DFT results

According to PET-OMAD-S (machine-learned potential), delafossite silver indium oxide has a lowest optical phonon at the zone centre (negative if imaginary) of 79.84 cm⁻¹.
According to r2SCAN, TiPtSi in Pnma, no. 62 (under biaxial strain of -4.5% in the (001) plane) has a computed band gap of 0.00 eV.
According to SevenNet-0 (machine-learned potential), ScGa2AlO6 in R-3 (R-3 order with 100% unlike pairs) has a bulk modulus of 201 GPa.
At the PBE level, rutile-type tungsten(IV) oxide (under biaxial strain of +2.4% in the (001) plane) (remark: doubtful) shows a density of states within about 0.2 eV of the Fermi level of 0.231 states/eV per atom.
At the RPBE level, MgTiO3 (magnesium titanium trioxide) in R-3, no. 148 (keeping the MnTiO3 lattice) (remark: doubtful) shows a mean electron mass of 3.62 m_e.
At the revPBE level, Hg3S2Se in Cc shows an energy relative to the Imm2 order of -0.207 meV/atom.
At the PBE level, spinel MgV2O4 in Fd-3m (remark: not the ground state; doubtful) shows a density of states within about 0.4 eV of the Fermi level of 0.602 states/eV per atom and a spin polarisation near the Fermi level of 91.49 %.
At the RPBE level, InAlGa2N3P in Pm, no. 6 (under biaxial strain of -1% in the (001) plane) shows a volume of 14.8 Å³/atom.
According to LDA, PdNiTe2Se2 in P2/m has a density of states within about 0.2 eV of the Fermi level of 0.484 states/eV per atom.
At the LAK level, CoPtNi2 in C2/m shows a density of states within about 0.2 eV of the Fermi level of 0.799 states/eV per atom, a mean Fermi velocity of 3.468 10⁵ m/s, a spin polarisation near the Fermi level of -65.00 % and a largest spin moment on one atom of 2.123 μB.
At the SevenNet-l3i5 (machine-learned potential) level, Ga3PAsSb in P3m1, no. 156 shows a volume of 24.5 Å³/atom.
At the PBEsol level, MoFe2Al in I4/mmm, no. 139 shows a lattice constant a of 4.138 Å, a lattice constant c of 5.691 Å, a density of 7.996 g/cm³, a mean distance to the nearest neighbour of 2.511 Å, a shortest distance from Fe to its first shell of neighbours of 2.511 Å and a longest distance from Fe to its first shell of neighbours of 2.511 Å.
According to PBE0@PBE, GaAlPSb in I212121, no. 24 (shear strain of +3.6% between the [100] and [001] directions) has a computed smallest direct gap of 1.578 eV.
At the PET-MAD-S 1.6+D3(BJ) (machine-learned potential) level, Sr2Cl2BrI in R3m, no. 160 (under biaxial strain of +1.2% in the (0001) plane) shows a volume of 33.8 Å³/atom.
According to PBE0, ordered Si0.375Ge0.625 in P-43m, no. 215 has a computed band gap of 1.68 eV.
At the PBE+D3(BJ) level, ordered Al0.5Ga0.5N in P4/mmm, no. 123 (+1% axial strain in the [110] direction) shows a volume of 8.9 Å³/atom.
According to PBE, ordered Hf0.5Ti0.5Si2 in Amm2, no. 38 has a lattice constant a of 3.619 Å, a lattice constant b of 3.612 Å, a lattice constant c of 14.12 Å, a density of 6.095 g/cm³, a mean distance to the nearest neighbour of 2.538 Å and a shortest distance from Si to its first shell of neighbours of 2.409 Å.
According to PBE+D3(BJ), ordered CsCl0.5Br0.5 in P4/mmm, no. 123 (under biaxial strain of +2.4% in the (001) plane) has a lowest optical phonon at the zone centre (negative if imaginary) of 31.99 cm⁻¹.
According to MS2, a two-dimensional (2D) nanosheet of ZrTi2SnS8 (biaxial in-plane strain ε = +4%) has an ionization energy of 6.75 eV.
At the LDA level, MnSe (manganese monoselenide) in R-3m, no. 166 shows a highest zone-centre vibration of the computed cell of 186.1 cm⁻¹ and a largest spin moment on one atom of 4.374 μB.
According to PBEsol, HgZn2S2Se in Imm2, no. 44 has a hole mass (harmonic mean over directions) of 0.177 m_e.
According to PBEsol, NbC (niobium(IV) carbide) in F-43m, no. 216 (remark: without LO-TO splitting) has a top optical phonon of 601 cm-1. As measured, NbC (Fm-3m) has a zone-centre TO phonon of 17 THz (zone-centre optical mode, TO and LO not distinguished).
According to r2SCAN, alpha-cristobalite-like CO2 in P41212 has a computed smallest direct gap of 7.705 eV.
According to PBE0, ordered Sc0.75In0.25N in P-43m, no. 215 has a computed band gap of 3.98 eV.